Calculated properties

Ru2Al3 (space group I4/mmm), Ta impurity, rich limits from the elemental reference phases or the onset of spontaneous vacancy formation, neglecting secondary compound phases by optB86b-vdW on r2SCAN geometries (remark: the same calculation in r2SCAN missed its lab check; this route is in doubt) → activation energy for Ru-vacancy-mediated diffusion at equilibrium under Ru-rich conditions, referenced to the most stable site 8.38 eV, activation energy for Al-vacancy-mediated diffusion at equilibrium under Ru-rich conditions, referenced to the most stable site 3.19 eV, activation energy for Ru-vacancy-mediated diffusion at equilibrium under Al-rich conditions, referenced to the most stable site 3.92 eV, activation energy for Al-vacancy-mediated diffusion at equilibrium under Al-rich conditions, referenced to the most stable site 4.30 eV